At the transition-state theory on optB88-vdW//r2SCAN+rVV10 level, the reaction Ru(C6H6)(chd·H)* + H2 → RuH(C6H6)(chd·H)* + H* (with that H on an atom that held the fragment) on O-Ru(C6H6)(chd·H)*-modified a-TiO2 (4.1 OH per square nanometre), the chemisorbed product of O-H* + Ru(C6H6)(chd) → O-Ru(C6H6)(chd·H)* (cell footprint 1.46 nm², gas pressure set to 10 Pa) (remark: not checked against measurements; a by-product's leaving isn't counted; a lower path may exist; a product has no bond to the surface, and might desorb; one patch of a glass that a learned potential made; other bonds change too; the product can fall back, so it assumes a further step that takes 1 s; with estimated vibrations) shows a log10 of the net rate per site in s⁻¹, ignoring competing reactions (150 °C) of -10.4, a log10 of the net rate per site in s⁻¹, ignoring competing reactions (250 °C) of -10.1, a log10 of the net rate per site in s⁻¹, ignoring competing reactions (350 °C) of -9.9 and a log10 of the net rate per site in s⁻¹, ignoring competing reactions (450 °C) of -9.8.

According to transition-state theory on r2SCAN+rVV10, the reaction Ru(cymene)(chd·H)* + H2 → Ru(chd·H)(H2)* + cymene (with further changes of bonds) on amorphous SiO2 at an OH density of 4.1 per nm² on which Ru(cymene)(chd) has bound as O-Ru(cymene)(chd·H)* by taking H from a surface O-H* (cell footprint 1.45 nm², gas pressure set to 10 Pa) (remark: not checked against measurements; a lower path may exist; one patch of a glass that a learned potential made; the precursor's own reaction is doubtful; the saddle covers only part of the step; the slab has a lower form; with estimated vibrations) has a Arrhenius activation energy of the reaction from the adsorbed state (250 °C) of 1.30 eV, a log10 of the prefactor of the reaction from the adsorbed state in s⁻¹ (250 °C) of 11.6, a log10 of the rate constant of the reaction from the adsorbed state in s⁻¹ (250 °C) of -0.9 and a log10 of the reaction probability per collision (250 °C) of -12.5.

At the optB88-vdW//r2SCAN+rVV10 level, the reaction [C4H9S]* + WF6 → F* + [C4H9S]WF5* at a full inhibitor layer of butanethiol (bound by BuSH → C4H9S* + ½ H2; 6.1 per nm²) on clean tungsten (110) surface (1.48 nm² supercell) (remark: not checked against measurements) shows a reaction energy (from the separated reactants to the adsorbed products) of 0.04 eV and a reaction energy (from the separated reactants to the separated products) of 2.13 eV.

At the transition-state theory on r2SCAN+rVV10 level, the reaction Ru(EtCp)2 → C14H17Ru* + H* (by C-H scission, on the surface's metal atoms; Ru(EtCp)2 = bis(ethylcyclopentadienyl)ruthenium) at a full inhibitor layer of aniline (bound by aniline → C6H6N* + ½ H2; 3.9 per nm²) on Mo(110), with half a layer of O in threefold hollows (2×1) (1.82 nm² cell, gas at 10 Pa) (remark: not checked against measurements; assumes that the H is carried off; with estimated vibrations) shows a log10 of the net rate per site in s⁻¹, ignoring competing reactions (150 °C) of -29.3, a log10 of the net rate per site in s⁻¹, ignoring competing reactions (250 °C) of -23.9 and a log10 of the net rate per site in s⁻¹, ignoring competing reactions (350 °C) of -20.2.

At the transition-state theory on r2SCAN+rVV10 level, the reaction Ta(NMe2)5 → Ta(NMe2)4* + NMe2* (Ta(NMe2)5 = pentakis(dimethylamido)tantalum) at a full inhibitor layer of bis(dimethylamino)dimethylsilane (bound by SiMe2(NMe2)2 → SiC4H12N* + C2H6N*; 1.3 per nm²), less one molecule per cell, on bare c-TaN(100) (distorted) (cell footprint 1.54 nm², gas pressure set to 10 Pa) (remark: not checked against measurements; from a constrained structure, not a true saddle; the ideal slab's distortion is peculiar to this cell; with estimated vibrations) shows a Arrhenius activation energy of the reaction from the adsorbed state (250 °C) of 0.07 eV, a log10 of the prefactor of the reaction from the adsorbed state in s⁻¹ (250 °C) of 13.1, a log10 of the rate constant of the reaction from the adsorbed state in s⁻¹ (250 °C) of 12.4 and a log10 of the reverse rate constant in s⁻¹ (250 °C) of 10.9.

According to transition-state theory on optB88-vdW//r2SCAN+rVV10, MoCl5 adsorbed on a full inhibitor layer of phenylphosphonic acid (bound by PhPO3H2 → PC6H6O3* + ½ H2; 4.5 per nm²) on clean TiN(100) (1.78 nm² supercell) (remark: not checked against measurements; each molecule is taken to wait as the bound ion; the adsorbed precursor is ionized, so this holds only at about one per cell; with estimated vibrations) has a Arrhenius activation energy of molecular desorption (400 °C) of 1.60 eV, a log10 of the rate constant of molecular desorption in s⁻¹ (250 °C) of 1.4, a log10 of the rate constant of molecular desorption in s⁻¹ (400 °C) of 4.9 and a log10 of the rate constant of molecular desorption in s⁻¹ (550 °C) of 7.0.

According to transition-state theory on optB88-vdW//r2SCAN+rVV10, the reaction CoCp2 → C10H9Co* + H* (by C-H scission; CoCp2 = bis(cyclopentadienyl)cobalt) at a full inhibitor layer of butanethiol (bound by BuSH → C4H9S* + ½ H2; 5.7 per nm²), less one molecule per cell, on clean ruthenium (0001) surface (cell footprint 1.57 nm², gas pressure set to 10 Pa) (remark: not checked against measurements; the inhibitors move aside, over an unknown barrier; with estimated vibrations) has a Arrhenius activation energy of the reaction from the adsorbed state (250 °C) of 0.87 eV, a log10 of the rate constant of the reaction from the adsorbed state in s⁻¹ (250 °C) of 3.4, a log10 of the reverse rate constant in s⁻¹ (250 °C) of 6.7 and a log10 of the reaction probability per collision (250 °C) of -7.8.

According to transition-state theory on optB88-vdW//r2SCAN+rVV10, the reaction AlMe3 → AlMe2* + Me* (AlMe3 = trimethylaluminium) on model Ru native oxide: disordered RuO2 overlayer on Ru(0001), 3.8 OH per nm² (cell footprint 1.57 nm², gas pressure set to 10 Pa) (remark: r2SCAN+rVV10 missed its lab check on sticking probabilities; a lower, reacted state exists; includes a change of the surface's moments; includes a rearrangement of the surface; its electronic state is in doubt; no saddle was found; one patch of a glass that a learned potential made; the product can fall back, so it assumes a further step that takes 1 s) has a log10 of the net rate per site in s⁻¹, ignoring competing reactions (150 °C) of 4.5, a log10 of the net rate per site in s⁻¹, ignoring competing reactions (250 °C) of 4.4, a log10 of the net rate per site in s⁻¹, ignoring competing reactions (350 °C) of 2.3 and a log10 of the net rate per site in s⁻¹, ignoring competing reactions (450 °C) of -0.1.

At the transition-state theory on r2SCAN+rVV10 level, the reaction O-H* + Ru(EtCp)2 → O-Ru(EtCp)* + EtCpH (Ru(EtCp)2 = bis(ethylcyclopentadienyl)ruthenium) at a full inhibitor layer of (dimethylamino)trimethylsilane (bound by SiMe3(NMe2) + H* → SiC3H9* + C2H7N; 2.8 per nm²), less one molecule per cell, on hydroxylated wurtzite ZnO(0001), with 5.6 bridging OH per nm² (1.44 nm² cell, gas at 10 Pa) (remark: not checked against measurements; the polar slab has an unscreened field; the separated products may be too high; with estimated vibrations) shows a Arrhenius activation energy of desorption of the gaseous product (250 °C) of 0.61 eV, a log10 of the prefactor of desorption of the gaseous product in s⁻¹ (250 °C) of 18.7 and a log10 of the rate constant of desorption of the gaseous product in s⁻¹ (250 °C) of 12.8.

At the r2SCAN+rVV10 level, the reaction O-H* + HfCp(OMe)3 → O-Hf(C5H5)(OMe)2* + MeOH (HfCp(OMe)3 = (cyclopentadienyl)trimethoxohafnium) at a full inhibitor layer of (dimethylamino)trimethylsilane (bound by SiMe3(NMe2) + H* → SiC3H9* + C2H7N; 2.5 per nm²), less one molecule per cell, on amorphous HfO2 with 6.7 OH per nm² (1.19 nm² cell) (remark: one patch of a glass that a learned potential made) shows a reacting H-O distance at the transition state (shorter of two) of 1.15 Å, a reacting H-O distance at the transition state (longer of two) of 1.27 Å, a reacting Hf-O distance at the transition state (shorter of two) of 2.04 Å and a reacting Hf-O distance at the transition state (longer of two) of 2.17 Å.

At the r2SCAN+rVV10 level, the reaction [C4H9S]* + Ru(EtCp)2 → EtCp* + [C4H9S]Ru(EtCp) (Ru(EtCp)2 = bis(ethylcyclopentadienyl)ruthenium) at a full inhibitor layer of butanethiol (bound by BuSH + NH2* → C4H9S* + NH3; 3.4 per nm²) on (NH2 + H)/Si(100)-(2×1) (1 NH2 and 1 H per dimer, all NH2 on the same side of the row) (1.18 nm² supercell) (remark: not checked against measurements; from a constrained structure, not a true saddle) shows a transition-state energy (relative to the separated reactants) of 4.41 eV and an activation barrier (from the adsorbed state) of 5.10 eV.

According to r2SCAN+rVV10, the reaction Ru(EtCp)(dmpd) → RuC14H20* (in which its Ru-C bond parts; Ru(EtCp)(dmpd) = (2,4-dimethylpentadienyl)(ethylcyclopentadienyl)ruthenium) on amorphous MoO3 with an OH density of 4.1 nm⁻², as a model of native Mo oxide (1.46 nm² supercell) (remark: not checked against measurements; one patch of a glass that a learned potential made; the path was followed in a higher electronic state) has a reaction energy (from the separated reactants to the adsorbed products) of -1.83 eV.